First-principles data

NiI3 (R-3), sheet, number of layers: 1 by HSE06+D3(BJ) → net magnetic moment μ 0.3 μ_B/atom
TiCoNiZn (F-43m), (110) surface, 8.1 Å film by HISS → density of states within about 0.2 eV of the Fermi energy 0.362 states/eV per atom
AlNbO4 (F-43m) by DFT-PBEsol → computed largest energy gap near the Fermi level 4.956 eV, computed energy gap between occupied and unoccupied states 4.956 eV
HHgOF (Pmn2_1) by SevenNet-0+D3(BJ) (machine-learned potential) → E_form -1.1 eV/atom
Pd2Ni2GeSi (P4mm), Au_Ni defect, 1 in every 8 substituted by DFT-r2SCAN → substitution energy 1.8 eV
RaSrNiWO6 (F-43m), S_O defect, 1 in every 24 substituted by BEEF-vdW (remark: not the ground state; doubtful: it includes the strain energy of another functional's geometry) → substitution energy 3.4 eV
ScAlN2 (P2/m), neutral Vac_N defect (site 2 of 4), 48-site supercell, all Δμ = 0 relative to the elemental phases by AM05 (remark: doubtful: it includes the strain energy of another functional's geometry) → formation energy 3.5 eV
(11-20) La2CuSi surface (R3m), film thickness 4.2 Å by DFT (LDA) → density of states within about 0.2 eV of the Fermi energy 0.975 states/eV per atom
(110) NiAlS2 surface (I-42d), film thickness 3.7 Å by DFT-PBEsol → ionization energy 5.2 eV
yttrium tetraboride (P4/mbm) by DFT-r2SCAN → unit-cell edge length a 7.102 Å, unit cell dimension c 4.018 Å [measured: a = 7.111 Å (UB4 type, single crystal, 298 K)]
(11-20) MgVN2 surface (R-3m), film thickness 7.2 Å by DFT-PBEsol → net magnetic moment μ 0.0 μ_B/atom
Nb2Ni3Si (R-3m), neutral Si-on-Ni antisite, 24-atom cell by DFT-PBEsol → density of states within about 0.4 eV of the Fermi energy 1.060 states/eV per atom
Chevrel-phase Mo6BiSe8, P_Se defect (4-fold site), 1 in every 16 substituted by DFT-r2SCAN (remark: doubtful: a label or description may not fit the structure that was computed) → ⟨d⟩ from the doped site to its 4 NNs 2.515 Å
tin monosulfide (P2_1/m) by r2SCAN+rVV10 → unit-cell edge length a 4.255 Å, lattice constant b 4.014 Å, unit cell dimension c 5.970 Å
(010) W2Ga2Al7 surface (C2/m), film thickness 12.2 Å by DFT-PBEsol → density of states within about 0.2 eV of the Fermi energy 0.521 states/eV per atom
(001) orthorhombic cesium permanganate surface (Pnma), film thickness 7.9 Å by DFT-HSE06 → specific surface energy 0.1 J/m²
Sr8Sb5Te (I-4), Ba substituting for Sr (site 1 of 2), 1 in 16 by DFT-HSE06 (remark: doubtful: it includes the strain energy of another functional's geometry) → substitution energy 0.0 eV
ZnCdSn2Sb4 (I-4) by DFT-PBEsol → density 5.738 g/cm3, mean NN distance 2.703 Å, unit-cell edge length a 6.388 Å, unit cell dimension c 12.80 Å, average nearest-neighbor distance around Zn (CN = 4) 2.636 Å, average nearest-neighbor distance around Cd (CN = 4) 2.783 Å
Zn2MnNbO6 (P1) by r2SCAN+rVV10 → m_h* (harmonic average over directions) 1.300 mₑ, highest spin magnetic moment among all atomic sites 3.393 μ_B
Ru6NiAl7 (R-3) by WC → density of states within about 0.4 eV of the Fermi energy 0.694 states/eV per atom
Ta6WC7 (P-1), neutral Vac_C defect (site 2 of 4), 42-site supercell, all Δμ = 0 relative to the elemental phases by MACE-MPA-0 (machine-learned potential) → formation energy 0.1 eV
orthorhombic copper zinc germanium sulfide, Ga_Zn defect, 12.5% Ga substitution by DFT-r2SCAN → computed largest energy gap near the Fermi level 0.691 eV, computed energy gap between occupied and unoccupied states 0.000 eV [measured: undoped Cu2ZnGeS4 (orthorhombic, Pmn21): band gap = 2.1 eV]
Zr2RhNiCu2In2 (P-4m2), neutral Vac_Ni defect, 32-atom supercell by DFT-HSE06 → density of states within about 0.4 eV of the Fermi energy 0.441 states/eV per atom
In3As2P (Cmc2_1) by HSE12s (remark: doubtful: it includes the strain energy of another functional's geometry) → mixing energy relative to InP and InAs in the P63mc structure 1.584 meV/atom